Ti2GeO6 (001) (#136), 8.8 Å thin film by r2SCAN -> calculated E_g (direct) 1.992 eV
SnPbSTe (010) (#8), 6.4 Å thin film by HISS -> calculated E_g (direct) 1.078 eV
Ga4NP2Sb (11-20) (#156), 7.6 Å thin film by HSE06 -> calculated E_g (direct) 1.436 eV
NaCNS (#62) by PBEsol -> calculated E_g (direct) 4.189 eV
SiTe (silicon monotelluride) (#5), isolated sheet, 1L by LDA -> calculated E_g (direct) 0.676 eV
MoTaSi2C4 (11-20) (#156), 6.3 Å thin film by HSE06 (remark: doubtful) -> calculated E_g (direct) 0.210 eV
SnPtS3Se (Cm), sheet, 2 layers by HSE06+D3(BJ) -> calculated E_g (direct) 2.167 eV
ZnSn4MgO6 (#8), isolated sheet, 2-layer slab by HSE06+D3 -> calculated E_g (direct) 2.206 eV
Cd5S2Se3 (100) (#5), 4.7 Å thin film by HSE06 -> calculated E_g (direct) 2.518 eV
AgPbSeF (P4/nmm), (100) surface, 4.1 Å film by HSE06 -> calculated E_g (direct) 2.419 eV
NaIBr2 (11-20) (#194), 6.9 Å thin film by HSE06 -> calculated E_g (direct) 2.660 eV
Cd3S2Te (010) (#43), 6.4 Å thin film by HISS+SOC -> calculated E_g (direct) 2.892 eV
matlockite-type BaFCl (P4/nmm) by PBEsol -> calculated E_g (direct) 5.240 eV
GaAlS2Se (Cm) by r2SCAN -> calculated E_g (direct) 2.539 eV
NiPtSr2O6 (11-20) (#148), 5.6 Å thin film by HSEsol -> calculated E_g (direct) 1.243 eV
Th2S2SeH2 (R-3m), sheet, 3 layers by HSEsol -> calculated E_g (direct) 3.603 eV, reciprocal of the direction-averaged inverse hole effective mass 0.895 m0